MgCd3STe3 (P3m1), (11-20) surface, 6.7 Å film / DFT (LDA) / theoretical band gap: 1.8 eV